When the loss of one I atom from adsorbed CoI<sub>2</sub> to the Co/Si-terminated CoSi(100) surface, leaving CoI* and I* is calculated with rev-vdW-DF2, the breaking Co-I bond distance at the TS is 4.49 Å, the magnitude of the imaginary frequency at the transition state in the rigid-slab approximation is 26 cm-1, the q<sub>Bader</sub>(ads) at the TS is -0.77 e and the change in forward activation energy on including zero-point energy is -0.01 eV.